{"formula": "AuIr2Zr", "sg": "No. 123", "case": "ε_[001] = -1%, uniaxial", "xc": "DFT-PBEsol", "density of electronic states g(E) within roughly 0.2 eV on either side of the Fermi level [states/eV per atom]": 0.726, "mean Fermi velocity ⟨v_F⟩ [10⁵ m/s]": 3.528, "E_strained − E_unstrained [meV per atom]": 1.162, "longitudinal stress in uniaxial tension (+) or compression (−) [GPa]": -2.390}
{"formula": "Mn2Au7", "sg": "No. 162", "xc": "DFT-r2SCAN", "remark": "not the ground state", "density of electronic states g(E) within roughly 0.2 eV on either side of the Fermi level [states/eV per atom]": 0.313, "electron spin polarization in an energy window around E_F [%]": -18.72, "largest atomic spin magnetic moment [μ_B]": 4.345}
{"formula": "Sn2Co2Pd", "sg": "No. 51", "xc": "DFT-PBEsol", "density of electronic states g(E) within roughly 0.2 eV on either side of the Fermi level [states/eV per atom]": 0.714, "electron spin polarization in an energy window around E_F [%]": -6.16, "largest atomic spin magnetic moment [μ_B]": 0.453}
{"formula": "NiAs-type SnPt", "case": "[11-20]–[1-100] shear strain: +2.4%", "xc": "DFT-PBEsol", "density of electronic states g(E) within roughly 0.2 eV on either side of the Fermi level [states/eV per atom]": 0.367, "mean Fermi velocity ⟨v_F⟩ [10⁵ m/s]": 9.673, "E_strained − E_unstrained [meV per atom]": 0.737, "shear stress τ [GPa]": 0.542}
{"formula": "Cr2N (chromium heminitride)", "sg": "No. 136", "xc": "AM05", "density of electronic states g(E) within roughly 0.2 eV on either side of the Fermi level [states/eV per atom]": 1.184}
{"formula": "AlLa4SbSe2", "sg": "No. 10", "xc": "DFT (LDA)", "density of electronic states g(E) within roughly 0.2 eV on either side of the Fermi level [states/eV per atom]": 0.421}
{"formula": "permingeatite (Cu3SbSe4)", "xc": "vdW-DF2", "density of electronic states g(E) within roughly 0.2 eV on either side of the Fermi level [states/eV per atom]": 0.552}
{"formula": "CeLi2Au3", "sg": "P4/mmm", "xc": "PBEsol+SOC", "density of electronic states g(E) within roughly 0.2 eV on either side of the Fermi level [states/eV per atom]": 1.065}
{"formula": "RhPdMg4", "sg": "No. 65", "xc": "DFT-HSE06", "density of electronic states g(E) within roughly 0.2 eV on either side of the Fermi level [states/eV per atom]": 0.273}
{"formula": "yttrium hypocarbide electride", "sg": "No. 166", "case": "[11-20]–[0001] shear strain: +3.38%", "xc": "vdW-DF-C09", "density of electronic states g(E) within roughly 0.2 eV on either side of the Fermi level [states/eV per atom]": 0.921, "mean Fermi velocity ⟨v_F⟩ [10⁵ m/s]": 2.264, "E_strained − E_unstrained [meV per atom]": 1.010, "shear stress τ [GPa]": 0.432}
{"formula": "SnCo2Zr2", "sg": "No. 127", "case": "ε_[001] = +3%, uniaxial", "xc": "BEEF-vdW", "density of electronic states g(E) within roughly 0.2 eV on either side of the Fermi level [states/eV per atom]": 0.958, "E_strained − E_unstrained [meV per atom]": 5.167, "longitudinal stress in uniaxial tension (+) or compression (−) [GPa]": 2.970}
{"formula": "GaAu2Mg", "sg": "No. 225", "xc": "DFT-HSE06", "density of electronic states g(E) within roughly 0.2 eV on either side of the Fermi level [states/eV per atom]": 0.232, "mean Fermi velocity ⟨v_F⟩ [10⁵ m/s]": 13.68, "arithmetic mean of the Voigt and Reuss shear moduli [GPa]": 14.04, "Hill-averaged Young's modulus [GPa]": 40.15, "single-crystal elastic constant C11 [GPa]": 98.94, "single-crystal elastic constant C12 [GPa]": 93.49}